First-principles data

elementary step CH2CCC* + * → CH2C* + C2* on Ru(10-15) by harmonic transition-state theory on RPBE//rev-vdW-DF2 -> base-10 logarithm of the forward reaction rate constant in s⁻¹ at 200 °C 1.3, base-10 logarithm of the forward reaction rate constant in s⁻¹ at 300 °C 3.3, base-10 logarithm of the forward reaction rate constant in s⁻¹ at 400 °C 4.8, lg(k_rev/s⁻¹) at 300 °C, site-normalised, unit coverages -2.8